First-principles data

According to LAK on r2SCAN geometries, an O atom (bonded to 2 In and 1 Zn; to 2 In, 1 Ga and 1 Zn without the defect; 2.53 Å from the defect) at an O vacancy (charge 0; the missing O was bonded to 1 In, 1 Ga and 2 Zn; nearest metals Ga at 1.7 Å, Zn at 1.8 Å, Zn at 2.3 Å, In at 2.4 Å and Zn at 3.2 Å) in non-crystalline InGaZnO4 (remark: such values missed their lab check; a learned potential made the glass) has a ¹⁷O quadrupolar coupling constant C_Q of 3.30 MHz.